Simulation summary

Within GGA-PBE, a two-dimensional crystal of MoReS4 (-1.6% in-plane biaxial strain) is found to have an energy difference ΔE with respect to the unstrained lattice of 5.269 meV atom⁻¹ and an average in-plane stress σ_2D (+ tensile, − compressive) of -1.865 N/m.

Within MACE-MPA-0 (machine-learned potential), rhombohedral CdHgAsI (R3m) (+2.25% (11-20) biaxial strain, out-of-plane dimension fixed) is found to have an energy difference ΔE with respect to the unstrained lattice of 7.198 meV atom⁻¹ and a mean in-plane normal stress in the tension-positive convention of 1.347 GPa.